First-principles data

Within an optimally tuned hybrid with spin-orbit coupling, sodium ditungstate (Cmce) is found to have a calculated bandgap of 6.51 eV.